Simulation summary

Q: What does MACE-MPA-0 (machine-learned potential) give for Pb2Sn2SeS2Te [Pmmm]?
A: The volume is 29.0 Å³ per atom.

Q: What does SevenNet-0 (machine-learned potential) give for rhombohedral Li$_4$CdN$_2$ [R$\bar{3}$m]?
A: The lowest optical phonon at the zone centre (negative if imaginary) is 145.5 cm⁻¹.

Task: estimate the DFT-LDA result for orthorhombic Zr$_6$Ta$_3$Ir$_2$Rh [Cmmm] (+1.5% biaxial strain parallel to (100)).
Answer: density of states within about 0.4 eV of the Fermi level 0.906 states/eV per atom

Task: estimate the DFT (PBEsol) result for orthorhombic Ta$_4$NbBi [Amm2].
Answer: volume 18.6 Å³ per atom

Task: estimate the r2SCAN+D3(BJ) result for orthorhombic Te$_3$SeO$_8$ [Ama2] (remark: doubtful: the cell and its end members may not have kept one structure).
Answer: energy of mixing from SeO2 and TeO2 in the P42/mbc structure -0.492 meV/atom

Q: What does BLYP give for cubic SrHfO3 [Pm-3m] (at 10 GPa)?
A: The lowest optical phonon at the zone centre (negative if imaginary) is 45.86 cm⁻¹, the mean electronic relative permittivity is 4.261, the long-wavelength refractive index (mean over directions) is 2.064 and the birefringence (extraordinary less ordinary index) is 0.000.

Q: What does DFT (PBEsol) give for Ag4Zn2Si2Se3S5 [P1] (+1.5% uniaxial strain along [100])?
A: The static dielectric constant is 10.0.

Q: What does PET-OMat-S (machine-learned potential) give for Li2CdGeBr6 [R3]?
A: The lowest optical phonon at the zone centre (negative if imaginary) is 51.35 cm⁻¹.